Calculated properties

Calculations on Ba2PtZn6 intermetallic (P-3m1, no. 164) with r2SCAN yield an interband ε2 (0.5 eV) of 80, an interband ε2 (0.75 eV) of 48, an interband ε2 (1 eV) of 32, an interband ε2 (1.25 eV) of 21, an interband ε2 (1.5 eV) of 22 and an interband ε2 (2 eV) of 16.